First-principles data

compound; theory; d_reactant(Mo-O), leaving ligand [angstrom]; overall Wiberg-Mayer bond order between the leaving ligand and the rest of the complex; relaxed force constant of the breaking bond [N/m]; total Bader charge of the departing ligand in the reactant complex [e]; electronic dissociation energy to unrelaxed fragments [kJ mol⁻¹]
gas-phase reaction MoO2F2 → MoOF2 + O; PBE0-D3(BJ); 1.660; 1.88; 900; -0.78; 669
gas-phase reaction MoOCl3 → MoCl3 + O; PBE0-D3(BJ); 1.642; 2.01; 916; -0.73; 612
gas-phase reaction MoOBr4 → MoBr4 + O; PBE0-D3(BJ); 1.633; 2.02; 942; -0.65; 625
the gas-phase reaction Mo(OEt)5 → Mo(OEt)4 + OEt; PBE0-D3(BJ); 1.926; 0.80; 304; -0.55; 359